DFT results

SnCdTe2 (space group R-3m, rhombohedral); GGA-PBEsol; crystal density 6.976 g/cm^3; mean nearest-neighbor separation 3.046 Å; a-axis lattice constant 4.365 Å; cell length c 21.05 Å; average distance from the Sn site to its 6 nearest neighbors 3.121 Å
InBTeF4 (space group F-43m, cubic); GGA-PBE; crystal density 4.784 g/cm^3; mean nearest-neighbor separation 1.929 Å; a-axis lattice constant 7.703 Å; average distance from the Te site to its 20 nearest neighbors 3.230 Å
Hf3Zr3AlPb (space group R-3, rhombohedral); r²SCAN; crystal density 9.989 g/cm^3; mean nearest-neighbor separation 2.835 Å; a-axis lattice constant 7.886 Å; cell length c 19.32 Å; average distance from the Pb site to its 12 nearest neighbors 3.128 Å
Pb2ZrHfO6 (space group Fm-3m, cubic); GGA-PBE; crystal density 8.933 g/cm^3; mean nearest-neighbor separation 2.252 Å; a-axis lattice constant 8.340 Å; average distance from the Hf site to its 6 nearest neighbors 2.075 Å
spinel CdY2Se4 (space group Fd-3m, cubic); GGA-PBE; crystal density 4.899 g/cm^3; mean nearest-neighbor separation 2.748 Å; a-axis lattice constant 11.80 Å; average distance from the Y site to its 6 nearest neighbors 2.870 Å; vs measured: a = 11.65 Å (spinel)
CoIrGeSi (space group Pmn21, orthorhombic); GGA-PBEsol; crystal density 10.88 g/cm^3; mean nearest-neighbor separation 2.342 Å; a-axis lattice constant 3.140 Å; cell parameter along the b axis 5.480 Å; cell length c 6.239 Å; average distance from the Ir site to its 10 nearest neighbors 2.618 Å
LaY2LuO6 (space group P3m1, trigonal); GGA-PBEsol; crystal density 7.152 g/cm^3; mean nearest-neighbor separation 2.281 Å; a-axis lattice constant 3.684 Å
In3N2P (space group P3m1, trigonal); GGA-PBEsol; crystal density 6.056 g/cm^3; mean nearest-neighbor separation 2.220 Å; a-axis lattice constant 3.702 Å; cell length c 9.323 Å; average first-shell bond length around the In site 2.211 Å
Mo4PtNi3 (space group P4/mmm, tetragonal); GGA-PBEsol; crystal density 11.78 g/cm^3; mean nearest-neighbor separation 2.617 Å; a-axis lattice constant 3.707 Å; cell length c 7.742 Å; average distance from the Mo site to its 12 nearest neighbors 2.661 Å
PtPd (space group Fd-3m, cubic); r²SCAN; crystal density 16.57 g/cm^3; mean nearest-neighbor separation 2.775 Å; a-axis lattice constant 7.849 Å
WCu (space group P4/mmm, tetragonal); GGA-PBEsol; crystal density 15.09 g/cm^3; mean nearest-neighbor separation 2.615 Å; a-axis lattice constant 2.615 Å; cell length c 3.980 Å; average distance from the Cu site to its 14 nearest neighbors 2.828 Å
Hf3Co2Si3 (space group Cmcm, orthorhombic); GGA-PBE; crystal density 10.08 g/cm^3; mean nearest-neighbor separation 2.448 Å; a-axis lattice constant 3.824 Å; cell parameter along the b axis 9.943 Å; cell length c 12.79 Å; average distance from the Co site to its 4 nearest neighbors 2.318 Å
germanium(IV) sulfide (space group P6222, hexagonal); GGA-PBEsol; crystal density 2.636 g/cm^3; mean nearest-neighbor separation 2.238 Å; a-axis lattice constant 6.503 Å; cell length c 7.056 Å; average distance from the Ge site to its 4 nearest neighbors 2.238 Å; vs measured: GeS2 (orthorhombic, Fdd2): density = 2.94 g/cm³ (single crystal)
MgSnAs2 (space group Ima2, orthorhombic); GGA-PBE; crystal density 3.508 g/cm^3; mean nearest-neighbor separation 2.596 Å; a-axis lattice constant 7.526 Å; cell parameter along the b axis 10.34 Å; cell length c 7.129 Å; average first-shell bond length around the As site 2.625 Å
HfTa (space group R-3m); GGA-PBE; crystal density 14.94 g/cm^3; mean nearest-neighbor separation 2.957 Å; a-axis lattice constant 9.653 Å; cell length c 5.941 Å
Mn2Fe3Co7 (space group Fmmm, orthorhombic); GGA-PBEsol (remark: doubtful); crystal density 9.214 g/cm^3; mean nearest-neighbor separation 2.433 Å; a-axis lattice constant 4.911 Å; cell parameter along the b axis 6.881 Å; cell length c 14.72 Å; average distance from the Co site to its 12 nearest neighbors 2.447 Å
SnWS2Se2 (space group P2/m, monoclinic); rev-vdW-DF2; crystal density 6.455 g/cm^3; mean nearest-neighbor separation 2.509 Å; a-axis lattice constant 5.719 Å; cell parameter along the b axis 3.483 Å; cell length c 6.786 Å; ∠(a, c) of the conventional cell 93.33 °
Ba2ZrNbO6 (space group P4/mmm, tetragonal); GGA-PBE; crystal density 6.291 g/cm^3; mean nearest-neighbor separation 2.247 Å; a-axis lattice constant 4.181 Å; cell length c 8.378 Å; average distance from the Nb site to its 6 nearest neighbors 2.075 Å
HfSi2O6 (space group C222, orthorhombic); GGA-PBEsol; crystal density 3.586 g/cm^3; mean nearest-neighbor separation 1.657 Å; a-axis lattice constant 5.188 Å; cell parameter along the b axis 9.853 Å; cell length c 5.990 Å; average distance from the Hf site to its 4 nearest neighbors 1.935 Å
Ag2CeAs2 (space group P-3m1, trigonal); GGA-PBE; crystal density 7.502 g/cm^3; mean nearest-neighbor separation 2.745 Å; a-axis lattice constant 4.351 Å; cell length c 6.829 Å; average distance from the Ag site to its 7 nearest neighbors 2.869 Å
β-germanium(IV) nitride (space group P63/m, hexagonal); GGA-PBE; crystal density 5.118 g/cm^3; mean nearest-neighbor separation 1.852 Å; a-axis lattice constant 8.122 Å; cell length c 3.111 Å; average distance from the Ge site to its 4 nearest neighbors 1.855 Å; vs measured: a = 8.028, c = 3.077 Å (β); Ge3N4 (hexagonal): density = 5.25 g/cm³ (powder, 298 K)
Ba2ZrHfO6 (space group P4/mmm); GGA-PBEsol; crystal density 7.319 g/cm^3; mean nearest-neighbor separation 2.253 Å; a-axis lattice constant 4.172 Å; cell length c 8.347 Å; average distance from the Hf site to its 4 nearest neighbors 2.079 Å
Si2Al3 (space group Immm, orthorhombic); GGA-PBEsol; crystal density 2.990 g/cm^3; mean nearest-neighbor separation 2.637 Å; a-axis lattice constant 2.834 Å; cell parameter along the b axis 3.990 Å; average distance from the Si site to its 12 nearest neighbors 2.766 Å
SnReS2Te2 (space group P-6m2, hexagonal); PBE+D3(BJ); crystal density 7.568 g/cm^3; mean nearest-neighbor separation 2.666 Å; a-axis lattice constant 3.599 Å; cell length c 12.21 Å; average distance from the Sn site to its 6 nearest neighbors 2.641 Å
PbHg6Te7 (space group R3m, rhombohedral); GGA-PBE; crystal density 7.107 g/cm^3; mean nearest-neighbor separation 2.901 Å; a-axis lattice constant 4.721 Å; cell length c 83.67 Å; average first-shell bond length around the Te site 2.912 Å
VTaO4 (space group I-4m2), spins alternating (101) planes; GGA-PBEsol; crystal density 6.931 g/cm^3; mean nearest-neighbor separation 1.970 Å
La2LuNbO7 (space group Ama2, orthorhombic); LDA; crystal density 7.396 g/cm^3; mean nearest-neighbor separation 2.084 Å; a-axis lattice constant 7.597 Å; cell parameter along the b axis 7.338 Å; cell length c 10.60 Å; average distance from the Lu site to its 7 nearest neighbors 2.289 Å
Pb7Si (space group P3m1); r²SCAN; crystal density 7.913 g/cm^3; mean nearest-neighbor separation 2.891 Å; a-axis lattice constant 4.767 Å; cell length c 15.76 Å; average distance from the Pb site to its 4 nearest neighbors 2.954 Å
PtCo3GeS2 (space group R-3m, rhombohedral); GGA-PBEsol; crystal density 8.974 g/cm^3; mean nearest-neighbor separation 2.260 Å; a-axis lattice constant 4.945 Å; cell length c 13.33 Å; average distance from the Ge site to its 8 nearest neighbors 2.567 Å
Pt2AlO4 (space group Fd-3m, cubic); GGA-PBE; crystal density 9.583 g/cm^3; mean nearest-neighbor separation 1.941 Å; a-axis lattice constant 8.737 Å; average distance from the Pt site to its 6 nearest neighbors 2.221 Å
Sn7SiC8 (space group P3m1, trigonal); rev-vdW-DF2; crystal density 6.189 g/cm^3; mean nearest-neighbor separation 2.059 Å; a-axis lattice constant 3.212 Å; cell length c 28.69 Å; average first-shell bond length around the Sn site 2.141 Å
elemental silicon (space group Cmcm, orthorhombic); rev-vdW-DF2; crystal density 2.892 g/cm^3; mean nearest-neighbor separation 2.541 Å; a-axis lattice constant 3.550 Å; cell parameter along the b axis 3.640 Å; cell length c 4.992 Å; smallest separation between any silicon atom and another atom 2.541 Å; vs measured: Si (phase not stated): density = 2.33 g/cm³ (77 K)